compound  symmetry  case  theory  spin–orbit-corrected G₀W₀(r²SCAN) bandgap [eV]  energy separation between spin-up and spin-down conduction band minima from single-shot GW on r2SCAN with SOC [eV]  r2SCAN+G0W0+SOC separation between the conduction band edge and the lowest unoccupied d state [eV]
Rb2NiO2  I4/mmm  start: r²SCAN  spin-polarised G₀W₀@r2SCAN (with r2SCAN+U's spin-orbit coupling added)  3.98  0.00  0.00
CoMn$_{2}$O$_{4}$  I4$_{1}$/amd  start: r²SCAN  spin-polarised G₀W₀@r2SCAN (with PBEsol+U's spin-orbit coupling added)  1.75  0.00  0.00
trirutile Cr$_{2}$O$_{6}$Te  -  start: r²SCAN  spin-polarised G₀W₀@r2SCAN (with r2SCAN+U's spin-orbit coupling added)  2.99  0.00  0.16
Mg$_{5}$O$_{6}$V  C2/m  start: r²SCAN  spin-polarised G₀W₀@r2SCAN (with PBEsol+U's spin-orbit coupling added)  3.86  0.00  1.45
CuO$_{6}$V$_{2}$  P$\bar{1}$  start: r²SCAN  spin-polarised G₀W₀@r2SCAN (with r2SCAN+U's spin-orbit coupling added)  2.72  0.00  0.00
NiO$_{4}$Te  P2$_{1}$/c  start: r²SCAN  spin-polarised G₀W₀@r2SCAN (with r2SCAN+U's spin-orbit coupling added)  2.22  0.00  1.65